Ta2NbWO8 (space group P-1) was studied in GGA-PBEsol, where its lattice constant a equals 4.948 Å, its lattice constant b equals 5.632 Å, its lattice constant c equals 5.698 Å, its density equals 9.215 g/cm³ and its mean distance to the nearest neighbour equals 2.000 Å.

NiAg11Sn3Sb (space group Pm) ((100) in-plane biaxial strain of -2%) was studied in r²SCAN, where its lattice constant a equals 5.320 Å, its lattice constant b equals 4.652 Å, its lattice constant c equals 11.84 Å, its density equals 9.771 g/cm³, its mean distance to the nearest neighbour equals 2.819 Å and its shortest distance from Sb to its first shell of neighbours equals 2.604 Å.

Within r2SCAN+D3(BJ), NbWMoS6 (space group Cm) ((010) in-plane biaxial strain of -3%) is found to have a lattice constant a of 11.82 Å, a lattice constant b of 3.265 Å, a lattice constant c of 9.306 Å, a density of 6.025 g/cm³, a mean distance to the nearest neighbour of 2.391 Å and a shortest distance from Mo to its first shell of neighbours of 2.370 Å.

Within GGA-PBEsol, delta′-dititanium nitride (space group I4_1/amd) ((001) in-plane biaxial strain of -2%) is found to have a lattice constant a of 4.026 Å, a lattice constant c of 8.876 Å, a density of 5.067 g/cm³, a mean distance to the nearest neighbour of 2.020 Å, a shortest distance from Ti to its first shell of neighbours of 2.020 Å and a longest distance from Ti to its first shell of neighbours of 2.046 Å. As measured, unstrained Ti2N (P42/mnm) has a density of 4.913 g/cm³ (X-ray density). As measured, unstrained Ti2N (δ', I41/amd) has a = 4.14, c = 8.805 Å (298 K, nominal composition, outside single-phase range).